4H-CSi, defect pair of Mg at the Si position and C on the Si site, 4H polytype, charge 0, spin 1, on the hexagonal site of Si and the quasi-cubic site of Si, about C1 symmetry, nucleus: C with 3 Si at 1.82 to 1.83 Å and 1 Mg at 2.09 Å, 3.12 Å from the atom with the most spin by r²SCAN on HSE06 geometries (remark: the ground state is unsure; in a test radical the isotropic part was over 25% off the all-electron value) => isotropic ¹³C hyperfine coupling a 11.5 MHz, axial ¹³C hyperfine coupling b (A∥ = a + 2b) 8.08 MHz
cubic diamond (C), defect pair of substitutional B and substitutional B, charge -1, spin 1/2, about D3d symmetry, nucleus: C with 4 C at 1.53 to 1.55 Å, 2.44 Å from the atom with the most spin, mean of 6 alike by PBEsol on HSE06 geometries => isotropic ¹³C hyperfine coupling a 16.1 MHz, axial ¹³C hyperfine coupling b (A∥ = a + 2b) 3.94 MHz, net spin on the atom (in its Voronoi cell) 0.029 electrons